Simulation summary

HSE06 hybrid DFT run on RuW₂Ti₂ (I4/mmm) finished: atomic volume = 15 Å³ per atom
PET-OMat-S (machine-learned potential) run on Sn₃In₃SrBa₂H₃ (R3) finished: K_0 = 34 GPa